Simulation summary

CIN in Pmmn was studied in rVV10, where its mean electron effective mass equals 1.49 electron masses.

C10H14O4Pt in P-1 (biaxially strained by -2.4% in the (001) plane, cell otherwise fixed) was studied in r²SCAN+D3(BJ), where its mean electron effective mass equals 2.50 electron masses.

Within DFT-PBEsol, CuAl3P2Te2 in P-4m2 is found to have a mean electron effective mass of 0.39 electron masses.

C13H10N4O5 in C2 (-1.5% biaxial strain in the (010) plane) was studied in rVV10 (remark: doubtful), where its mean electron effective mass equals 3.68 electron masses.

hexagonal WO3 in P6/mmm (sheared by +3.38% between the [1-100] and [0001] axes) was studied in hybrid DFT (HSE06), where its mean electron effective mass equals 0.28 electron masses. In the lab, unstrained WO3 (P21/c) shows an electron mass of 0.9 m_e (298 K, approximate value).

Within HSE06+D3, C8H12N4 in P-1 (uniaxial strain ∥ [001]: +2.4%) is found to have a mean electron effective mass of 3.34 electron masses.

Bi2SO5 in P1 was studied in DFT (r2SCAN), where its mean electron effective mass equals 0.76 electron masses.

Within DFT (r2SCAN), RuInF6 in R-3m (remark: not the ground state; doubtful: the gap is so narrow that the bands may be inverted) is found to have a mean electron effective mass of 0.42 electron masses.